Computed values

PBEsol gives Al₃Zn₄CuLa₂ [P4̄m2] an electronic density of states near the Fermi level (within about 0.4 eV) of 0.493 states/eV per atom.
HSE06 gives a neutral Ta-on-Al antisite in Ta5WAl2C4 [P-3m1] (48-atom cell) an electronic density of states near the Fermi level (within about 0.4 eV) of 0.237 states/eV per atom.
PBEsol+SOC predicts that Rh substituting for Sc (8-fold site) in Sc5Si3 [P63/mcm] (1 in 20) has an electronic density of states near the Fermi level (within about 0.4 eV) of 0.703 states/eV per atom.
WC predicts that In₆P₂As₃Sb [P2/m] has an electronic density of states near the Fermi level (within about 0.4 eV) of 0.478 states/eV per atom.
r2SCAN+SOC gives a S-on-P substitution (S_P) in FeHfP [Pnma] (1 in every 8 substituted) an electronic density of states near the Fermi level (within about 0.4 eV) of 0.608 states/eV per atom.
PBEsol predicts that ZrV2WN2 [Pmma] has an electronic density of states near the Fermi level (within about 0.4 eV) of 0.510 states/eV per atom.
HSE06 predicts that a neutral Pd vacancy (site 2 of 2) in Pd3Au12In [P4/mmm] (32-atom cell) has an electronic density of states near the Fermi level (within about 0.4 eV) of 0.230 states/eV per atom.
r2SCAN+D3(BJ) gives a neutral O self-interstitial (Oᵢ) in GaVMgO₄ [Imma] (28-atom supercell) an electronic density of states near the Fermi level (within about 0.4 eV) of 0.109 states/eV per atom, a near-E_F spin polarization of 99.13 %, a total spin magnetic moment of the cell of 6 Bohr magnetons and a largest local magnetic moment (spin contribution) of 1.642 Bohr magnetons.
r2SCAN predicts that a Sn-on-In substitution (Sn_In) in In₂Ag₇Au₃ [P2/m] (1 in every 4 substituted) has an electronic density of states near the Fermi level (within about 0.4 eV) of 0.302 states/eV per atom.
LDA predicts that a Pb-on-Mg substitution (Pb_Mg) in SnTi₂Mg [P4/mmm] (doped with 25% lead) has an electronic density of states near the Fermi level (within about 0.4 eV) of 0.969 states/eV per atom.
rev-vdW-DF2 gives a Ta-on-W substitution (Ta_W) in ReMoW₂S₈ [Imm2] (1 in every 4 substituted) (remark: doubtful: the average over energy may be far from the value at the Fermi level itself, and can even change the other way) an electronic density of states near the Fermi level (within about 0.4 eV) of 0.321 states/eV per atom.
r2SCAN+rVV10 gives CuPt₃Ba₂Ge₄ [C222] an electronic density of states near the Fermi level (within about 0.4 eV) of 0.474 states/eV per atom.
r2SCAN+SOC gives a neutral Zr-site vacancy (V_Zr) (next to 3 C and 3 N) in Zr₈C₃N₄ [C2/m] (30-atom supercell) an electronic density of states near the Fermi level (within about 0.4 eV) of 0.283 states/eV per atom.
TM predicts that a neutral Bi-on-Au antisite (Bi_Au) in Bi₆AuPd [R3̄] (32-atom supercell) has an electronic density of states near the Fermi level (within about 0.4 eV) of 0.533 states/eV per atom.
HSE06 predicts that a Cu-on-Ni substitution (Cu_Ni) in NiCaBa₃ [R3̄m] (1 in every 7 substituted) has an electronic density of states near the Fermi level (within about 0.4 eV) of 0.723 states/eV per atom.
vdW-DF3-opt2 gives In substituting for Pd (next to 3 Al and 8 Mg) in Mg4Pd2GaAl [P-6m2] (1 in 8) (remark: doubtful) an electronic density of states near the Fermi level (within about 0.4 eV) of 0.253 states/eV per atom.
PBEsol predicts that La2Ni4AgSb3 [P-4m2] has an electronic density of states near the Fermi level (within about 0.4 eV) of 0.566 states/eV per atom.
HISS gives As substituting for S (site 3 of 8) in NbWS4 [R3m] (1 in 24) an electronic density of states near the Fermi level (within about 0.4 eV) of 0.302 states/eV per atom.
r2SCAN gives Co₃Ru₃Mo₂ [P6̄m2] an electronic density of states near the Fermi level (within about 0.4 eV) of 0.842 states/eV per atom.
vdW-DF2 gives Sn₃Cu₂Au [P6₃/mmc] an electronic density of states near the Fermi level (within about 0.4 eV) of 0.317 states/eV per atom.
r2SCAN predicts that a Fe-on-Ir substitution (Fe_Ir) in IrBa₂O₄ [I4/mmm] (1 in every 5 substituted) (remark: doubtful) has an electronic density of states near the Fermi level (within about 0.4 eV) of 0.300 states/eV per atom, a near-E_F spin polarization of -52.15 % and a total spin magnetic moment of the cell of 9.996 Bohr magnetons.
r2SCAN+SOC gives CuLiBaAs₂ [P4/nmm] an electronic density of states near the Fermi level (within about 0.4 eV) of 0.379 states/eV per atom.
PBEsol gives a neutral B-site vacancy (V_B) in Ru₃TaB [Pm3̄m] (35-atom supercell) an electronic density of states near the Fermi level (within about 0.4 eV) of 0.398 states/eV per atom.
AM05 gives a Co-on-Pt substitution (Co_Pt) (site 1 of 3) in Pt₄Zr₃ [R3̄] (1 in every 16 substituted) an electronic density of states near the Fermi level (within about 0.4 eV) of 0.681 states/eV per atom.
r2SCAN+SOC predicts that AlPt₂ [Fm3̄m] has an electronic density of states near the Fermi level (within about 0.4 eV) of 0.299 states/eV per atom.
mBEEF gives a Br-on-Se substitution (Br_Se) (site 7 of 7) in ZrPt₃TeSe₇ [P3m1] (1 in every 21 substituted) an electronic density of states near the Fermi level (within about 0.4 eV) of 0.278 states/eV per atom.
HISS gives a neutral Y vacancy (site 2 of 2) in LaY4Al5 [P4/mmm] (40-atom cell) an electronic density of states near the Fermi level (within about 0.4 eV) of 0.394 states/eV per atom.
MS1 predicts that AlPt₂Cr [P4/mmm] has an electronic density of states near the Fermi level (within about 0.4 eV) of 0.457 states/eV per atom, a near-E_F spin polarization of 36.19 % and a largest local magnetic moment (spin contribution) of 3.371 Bohr magnetons.
WC gives Co₂Sc₅As [Fmmm] an electronic density of states near the Fermi level (within about 0.4 eV) of 1.044 states/eV per atom.
OFR2 gives a Cd-on-In substitution (Cd_In) in In₂AuTi [P4/mmm] (1 in every 16 substituted) an electronic density of states near the Fermi level (within about 0.4 eV) of 0.571 states/eV per atom.
HSE06 predicts that Ni₂Ti₂HfSi₃ [Pm] has an electronic density of states near the Fermi level (within about 0.4 eV) of 0.537 states/eV per atom.
r2SCAN predicts that Sb substituting for P in WPO5 [C2/c] (1 in 4) (remark: doubtful: the average over energy may be far from the value at the Fermi level itself, and can even change the other way) has an electronic density of states near the Fermi level (within about 0.4 eV) of 0.270 states/eV per atom.